DFT results

Li2CaAg2Sb2 [No. 166] / PET-OMAD-S (machine-learned potential) / formation energy -0.6 eV/atom
Ta5C6 [No. 65] / r2SCAN (remark: doubtful: the cells may differ in a second way, such as a distortion that only some of them made, so their differences needn't come from the stated change) / density 12.22 g/cm³ / lattice constant b 28.50 Å
IrCo2Pt2 [No. 85], on the lattice of IrCo2Ni2 / PBEsol / net magnetic moment 0.4 μB/atom
copper cadmium tin sulfide [No. 25], on the lattice of Cu2CdSnSe4 / r2SCAN / reflectance at 589 nm 18.69 % / refractive index at 589 nm 2.216 / extinction coefficient at 589 nm 0.748 / refractive index at 193 nm 2.040 / extinction coefficient at 193 nm 1.544